Calculated properties

At the DFT-PBE level, Mg3Ge [P63/m] (remark: doubtful: the k-mesh, or the interpolation on it, may be too coarse) shows a DOS within ~0.2 eV of EF of 0.384 states/eV per atom.
At the MACE-MPA-0 (machine-learned potential) level, ordered ScTa0.5Nb0.5O4 [C2] shows an arithmetic mean of the Voigt and Reuss shear moduli of 44.21 GPa, a VRH Young's modulus of 120.4 GPa, a Poisson's ratio from the Hill-averaged bulk and shear moduli of 0.362, a longitudinal acoustic velocity (polycrystalline average) of 5.851 km/s, a transverse acoustic velocity vT in polycrystalline form of 2.723 km/s and a Debye temperature from elastic constants of 405.5 K.
At the optB88-vdW level, PtPdCo2Si4 [Pm] (-2% uniaxial strain along [010]) shows a Fermi-level density of states of 0.290 states/eV per atom.
At the DFT-PBEsol level, ordered Hf0.5Zr0.5GeO4 [I-4] shows a lattice constant a of 4.860 Å, a cell length c of 10.50 Å, a calculated density of 7.269 g/cc, an average nearest-neighbor distance ⟨dNN⟩ of 1.839 Å, a shortest center-to-vertex distance in the Zr coordination polyhedron of 2.135 Å and a maximum first-shell Zr–neighbour separation r_max of 2.257 Å.